DFT results

Q: What does LDA give for a free-standing 2D crystal of ZrS$_{2}$I$_{2}$ (No. 12) (1 layer)?
A: The calculated minimum direct band gap is 1.367 eV.